Computed values

Within r2SCAN, a Zn atom (neighbours O at 1.91, 1.98, 1.99 and 2.06 Å; nearest metal Ga at 2.85 Å; 4.54 Å from the defect) at an O vacancy (charge +1; the missing O was bonded to 3 In and 1 Ga; nearest metals In at 2.3 Å, Ga at 2.3 Å, In at 2.4 Å, In at 2.5 Å and In at 3.6 Å) in low-density amorphous structure of InGaZnO4 at 4.75 grams per cubic centimetre (remark: a learned potential made the glass; this form is never the stable one in HSE06) is found to have a s-like net spin within the atom's PAW radius of 0.002 electrons, a p spin population ρ_p inside the atom's PAW sphere of 0.002 electrons and a local d spin magnetization in the PAW sphere of 0.002 electrons.